First-principles data

An In atom (bonded to 5 O at 2.08 to 2.28 Å) in amorphous InGaZnO4 (defect-free, quenched sample 5) was studied in r²SCAN with semicore states (remark: such values missed their lab check, which had only other elements; a learned potential made the glass), where its ¹¹⁵In quadrupolar coupling constant C_Q equals 131 MHz.